When cubic TiIr₃(100) on hexagonal CaP(101̄0) is calculated with r2SCAN+rVV10 with HSE06 band edges (remark: this method failed a lab check: a barrier's change between two metals on one substrate), the Schottky barrier to the conduction band is 0.244 eV and the Schottky barrier to the valence band is 0.783 eV.

When a film of Ni(111) on rock salt-type CaO(001) is calculated with r2SCAN+rVV10 with HSE06 band edges, the Schottky barrier to the conduction band is 2.82 eV.

When tetragonal TaAs(103) on top of cubic CdF₂(111) is calculated with r2SCAN+rVV10 (remark: this method failed a lab check: work of separation), the interface separation energy is 0.955 J m⁻².

When orthorhombic Ni₃B(010) on B3 BeTe(110) is calculated with r2SCAN+rVV10 with HSE06 band edges (remark: this method failed a lab check: a barrier's change between two metals on one substrate), the Schottky barrier to the conduction band is 1.46 eV and the Schottky barrier to the valence band is 0.921 eV.

We ran r2SCAN meta-GGA on monoclinic PtSn₃O₈ (P2/m) and found that its density ρ is 7.97 g/cm3, its formation energy ΔEcp relative to the most competing phases is 13 meV per atom and its energy of cohesion is 4.73 eV per atom.

When tetragonal Nb₅Si₃(101) on hexagonal AlN(112̄0) is calculated with r2SCAN+rVV10 with HSE06 band edges (remark: this method failed a lab check: a barrier's change between two metals on one substrate), the Schottky barrier to the conduction band is 2.66 eV and the Schottky barrier to the valence band is 2.99 eV.

We ran r2SCAN+rVV10 on hexagonal BN(0001) on top of tetragonal Ba₂SnO₄(001) and found that its interface separation energy is 0.408 J m⁻², its shortest distance across the interface is 2.99 Å and its interfacial dipole is 0.00134 eV.

We ran r2SCAN+rVV10 on face-centered cubic Pt(100) on top of hexagonal NbN(101̄0), fit 3 and found that its interface separation energy is 2.85 J m⁻², its shortest distance across the interface is 2.03 Å and its V_CPD is 0.316 eV.

We ran r2SCAN meta-GGA on Ba7SrPb4Ti4O24 (P-43m) and found that its compression modulus is 151 GPa.

We ran r2SCAN+rVV10 with HSE06 band edges on a yellow TlI(010)/orthorhombic BaI₂(001) junction and found that its valence band step from BaI₂ to TlI is 0.402 eV and its conduction band step from BaI₂ to TlI is -1.24 eV.

When the (110) surface of ErPt2 (Fd-3m) is calculated with r2SCAN meta-GGA, the surface energy per unit area is 1.54 J m⁻².

We ran r2SCAN+rVV10 on hexagonal GaS(0001) on top of hexagonal LaBr₃(101̄0) and found that its interface separation energy is 0.149 J m⁻², its shortest distance across the interface is 3.42 Å and its interfacial dipole is -0.00139 eV.

We ran r2SCAN+rVV10 with HSE06 band edges on hexagonal Mg(0001) on cubic CaF₂(111) (remark: this method failed a lab check: a barrier's change between two metals on one substrate) and found that its Schottky barrier to the conduction band is 2.49 eV and its Schottky barrier to the valence band is 7.00 eV.

When orthorhombic CuTe(001) on top of hexagonal Pm(0001) is calculated with r2SCAN+rVV10, the interface separation energy is 2.05 J m⁻², the shortest distance across the interface is 3.11 Å and the V_CPD is 1.33 eV.

We ran r2SCAN+rVV10 on Ba3ReN4Br (Pnma) and found that its −ΔE for reaction with Mg(s) is 0.52 eV per Mg atom and its first-stage gravimetric Mg uptake capacity is 3.3 %.

When the (0001) surface of Mg2Zn2InNS4 (P3m1) is calculated with r2SCAN meta-GGA, the surface energy per unit area is 1.38 J m⁻².